Computed values

At the HSE06 ΔSCF on r2SCAN geometries level, the (B_{N}–Si_{B}) defect complex in h-BN (at the measured lattice, charge +1, atom: Si with 3 N at 1.70 to 1.92 Å and 1 B at 1.85 Å, part of the defect) (remark: such values missed their lab check; the frozen core may make Si's shifts 10 to 20% too large) shows a ΔEB(Si 2p) relative to Si_B (q = +1) of -0.87 eV.
According to hybrid DFT (HSE06), a Ge•(Si₂Ge) dangling bond near the relaxed Si0.5Ge0.5(001)/SiO2 boundary (0.5 Å into the Si0.5Ge0.5 from interface 2, total charge +1, reaction: Ge-H + H in a bond of the channel → bare Ge + H2) (remark: one path at one site in one model; this method missed its lab check) has a barrier height for the reverse reaction of 0.82 eV.
At the DFT (PBEsol) level, the band of the symmetric N-H stretch of hydrogen-bonded NH2 bonded to Si (one mode per cell) at the reacting site after the step N-H* + Si(nPr)(OMe)3 → N-Si(nPr)(OMe)2* + MeOH on β-Si3N4(0001) with NH2 and NH coverages of 6.0 and 6.0 nm⁻² (computational cell 1.5 nm² in area) (remark: not checked against measurements; the product may have lower forms) shows an out-of-plane IR intensity per cell of 15 km/mol.
According to PBE0-D3(BJ)//ωB97X-D3(BJ), the product-complex minimum on the gas-phase potential energy surface for the protolysis PtH3F3 + H2 → PtH4F2 + HF (spin triplet) (remark: not checked against measurements; a species has a lower, rearranged form; strong spin-orbit coupling is left out) has an enthalpy at 298 K with respect to the infinitely separated reactants of -140.5 kJ mol⁻¹.
At the harmonic transition-state theory on rev-vdW-DF2 level, the reaction MoHCp(CO)3* → MoH(cyclo[CCHCHCHCH])(CO)3* + H* on Mo(110) precovered with 9.1 CO per nm² (slab area 1.75 × 10⁻¹⁴ cm² per cell) (remark: this method missed its lab check on clean surfaces' barriers; the barrier may be too high, as the path starts above the reactants' lowest state; a lower path, on which other bonds change too, may exist; may be too fast, as any rise to the separated fragments isn't counted) shows a log10(kf/s⁻¹) at 200 °C of -15.6, a log10(kf/s⁻¹) at 300 °C of -10.5 and a log10(kf/s⁻¹) at 400 °C of -6.9.
At the r2SCAN + transition-state theory level, H_i in a-InGaSnZnO (In:Ga:Sn:Zn = 2:1:1:2) (sample #5, 145 atoms) (remark: a learned potential made the glass; the activation energy is too high, to judge by measurements on In-Ga-Zn oxides) shows an effective activation energy of defect diffusion, charge state +1, 100 to 400 °C of 1.11 eV and a log10 of the diffusion pre-exponential factor D0 in cm²/s, charge state +1, 100 to 400 °C of -1.7.
At the CCSD(T)//PBE0-D3(BJ) level, the gas-phase reaction Cu(OtBu) → Cu + OtBu (remark: not checked against measurements; the program warned about an electronic state) shows an enthalpy of bond dissociation at 298 K of 282.5 kJ mol⁻¹.
At the PBE0-D3(BJ) on r2SCAN+rVV10 geometries level, the reaction Ge-O + CH3OH → Ge-OCH3 + H-O of one molecule with one Ge-O bond in amorphous GeO2 (at one 1.76 Å bond picked as typical, with the attacked Ge bonded to 4 O, and the leaving O to 2 Ge at an angle of 116° to the bond) (remark: a learned potential made the glass) shows a theoretical Eg(Γ) before the molecule arrives of 6.01 eV, a theoretical supercell band gap at Γ with the unreacted molecule nearby of 5.71 eV and a theoretical Γ-point band gap of the product supercell of 5.23 eV.
At the TASK on r2SCAN geometries level, GaAlAs2 (P-4m2) with Mg on 12.5% of the Al sites (1.4×10²¹ cm⁻³) (ordered alloy, periodic array of neutral dopants, at the undoped r2SCAN lattice, no spin-orbit coupling) (remark: not checked against measurements) shows a VBM shift upon doping, with host-core alignment of 0.116 eV, a Bloch character retained by the valence band edge of 96 %, a VBM weight on Mg of 0.8 %, a ΔE_CBM (doped minus undoped, host cores aligned) of 0.082 eV, a fraction of spectral weight preserved at the conduction band edge of 98 % and an atom-projected weight of Mg at the conduction band edge EC of 0.1 %.
At the DD-PBE0 on HSE06 geometries level, Os_{Ga} in GaP (gallium phosphide) (charge 0, spin 1/2, about C3v symmetry, nucleus: P with 4 Ga at 2.36 Å, 5.88 Å from the atom with the most spin, mean of 3 alike) shows a Voronoi spin population of the atom of 0.012 electrons.
At the HSE06 ΔSCF on r2SCAN+rVV10 geometries level, an N atom (in a molecule with no bond to the surface; bonded to H and 2 C; accepting an H bond from O) of intact adsorbed HNEt2 on SiO2(101) (α-cristobalite, single SiOH: 4.9 nm⁻²) (at a coverage of 0.61/nm²) (remark: its lab check passed, but had no case like this; at best metastable, as a reacted form is lower) shows a N 1s core ionization energy (relative to the vacuum level of the surface with no adsorbate, calibrated using one experimental peak) of 405.24 eV.
At the RPBE on r2SCAN geometries level, Ga_{Zr} in Zr (space group P63/mmc, #194) (remark: not checked against measurements) shows a Ga defect formation energy (reference: elemental bulk Ga) of -0.80 eV.
According to rev-vdW-DF2, SiH3CH3 adsorbed on Si-terminated Mo3Si(110) precovered with 8.9 Cl per nm² (slab area 1.35 × 10⁻¹⁴ cm² per cell) (remark: this method missed its lab check on clean surfaces; it binds differently on the clean surface) has an E_ads − E_ads(clean surface), positive if weaker of 1.22 eV.
According to DD-r2SCAN, Al on Si's site next to interstitial C in diamond cubic Si (space group Fd-3m) (net spin 1 μB at charge 0 and 0 μB at charge -1, in a metastable form at charge 0) has a generalised configuration coordinate offset ΔQ between the 0 and -1 charge states of 0.90 amu^½ Å and a maximum ionic displacement between the 0 and -1 charge states of 0.10 Å.
At the DFT (r2SCAN) level, the F-43m GaAs host with mercury incorporated at 3.12% of the gallium lattice positions (6.9×10²⁰ cm⁻³) (periodically repeated neutral dopants, lattice constants fixed at the undoped r2SCAN values) shows a mean Δa/a0 (free cell) of 0.221 % and a (Δa/a)/N_dopant of 3.22 Å³.
At the r2SCAN on r2SCAN+rVV10 geometries level, a surface O atom (bonded to H and 2 Zn; accepting an H bond from O; 0.2 Å above the adsorbate-free surface's top heavy atom; one of 2 alike) beside reacted GaEt3 (split into C4H10Ga (on O) and C2H5 (on Zn)) on hydroxylated wz-ZnO(0001) (5.6 μ-OH nm⁻²) (at a coverage of 0.92/nm²) (remark: the slab has an unscreened polarization field; other products may be lower) shows an O Bader charge (ground state) of -1.27 e and a Bader charge on core-ionised O, counting the hole's positive charge of -0.81 e.